{"formula": "Pd/Rh(111) (single adatom)", "xc": "r²SCAN+rVV10", "remark": "this method missed its lab check on metal adatoms; the slab's magnetism may be an artefact", "atomic adsorption energy with respect to the isolated atom (negative means binding) [eV]": -3.708}